First-principles data

| compound | system | method | remark | nuclear quadrupole coupling constant C_Q of ⁷¹Ga [MHz] | η_Q |
|---|---|---|---|---|---|
| amorphous In-Ga-Zn-O (In:Ga:Zn = 3:2:1) | Ga atom (neighbours O at 1.85, 1.85 and 1.89 Å; H at 1.60 Å; nearest metal Ga at 3.03 Å; 1.6 Å from the defect) at an O vacancy holding one H (charge +1; as H on metal; the missing O was bonded to 2 In, 1 Ga and 1 Zn; nearest metals Ga at 1.9 Å, Zn at 2.5 Å, In at 2.7 Å, In at 3.1 Å and In at 3.6 Å) | r²SCAN | such values missed their lab check; a learned potential made the glass | 22.3 | 0.23 |